{"compound": "Ni2CoAl5", "space_group": "Imm2", "method": "HSE06 hybrid DFT", "density of states N(E) averaged over approximately EF ± 0.2 eV [states/eV per atom]": 0.222}
{"compound": "Al₅GaP₅As", "space_group": "Pmm2, #25", "system": "+4.5% [001]/[010] shear strain", "method": "r2SCAN meta-GGA", "calculated band-gap energy [eV]": 1.5}
{"compound": "CuAgAl₂S₃Te", "space_group": "Cm, #8", "method": "PET-OMat-S (machine-learned potential)", "relative energy taking the P1 atomic ordering with 67% unlike-species pairs as zero [meV atom⁻¹]": 13.04}
{"compound": "SrBi₂O₆", "space_group": "P-31m, #162", "method": "G0W0+BSE", "binding energy of the lowest zero-momentum exciton [eV]": 0.619, "energy of the lowest optically active exciton [eV]": 2.660, "strong-absorption edge at α = 10 × 10⁴ cm⁻¹ [eV]": 2.566}
{"compound": "K₂TeI₆", "space_group": "R-3, #148", "method": "r2SCAN+D3(BJ)", "volume per atom [Å³/atom]": 42}
{"compound": "La₂NiP", "space_group": "Pnma, #62", "method": "r2SCAN meta-GGA", "volume per atom [Å³/atom]": 24}
{"compound": "Mg₄SSe₂Te", "space_group": "Ama2, #40", "method": "HSE06 hybrid DFT", "volume per atom [Å³/atom]": 27}
{"compound": "C₈H₈OSe₂", "space_group": "P-1, #2", "system": "at p = 0.5 GPa", "method": "HSE06+D3", "calculated band-gap energy [eV]": 2.5}